crystal  case  method  remark  result
C on As's site with added H near the interface of Al2O3 on As-terminated In0.5Ga0.5As(001)  3.8 Å into the In0.5Ga0.5As from interface 1, the upper As-terminated (001) face of In0.5Ga0.5As against Al2O3  TASK  one site in one model; a metastable level in HSE06; the same calculation in HSE06 missed its lab check  thermodynamic charge-state transition energy (-1/-2) from the valence band top of In0.5Ga0.5As 0.81 eV
V_PF complex close to the In0.5Ga0.5As(pseudomorphic)/InP(001) interface  distance from interface 1 into the InP: 2.3 Å  HSE06  one site in one model; includes a wider rearrangement of the stack; this method missed its lab check  thermodynamic charge-state transition energy (+2/0) from the valence band top of In0.5Ga0.5As 0.27 eV
V_As near the In0.5Al0.5As/In0.5Ga0.5As(001) interface, with the In0.5Al0.5As pseudomorphic  0.7 Å into the In0.5Ga0.5As from interface 1, at a site bonded to 1 Al + 1 Ga + 2 In  HISS  one site in one model; one charge is only metastable; the defect moves or rebonds away from this site; not converged with the cell's size; the same calculation in HSE06 missed its lab check  thermodynamic charge-state transition energy (-1/-3) from the valence band top of In0.5Ga0.5As 1.35 eV; thermodynamic charge-state transition energy (-2/-3) from the valence band top of In0.5Ga0.5As 1.26 eV